TM predicts that OsCs3O4 [I4/mmm] has a net spin moment of 0.12 Bohr magnetons per atom.
revTPSS predicts that AgMnSc2C [P4/mmm] (+2.25% shear strain between [001] and [110]) has a net spin moment of 0.00 Bohr magnetons per atom.